First-principles data

HfNbO4 (110) surface (#109), 2 O termination above HfNb
functional: DFT-r2SCAN
azimuthally averaged tensile surface stress: 1.1 N/m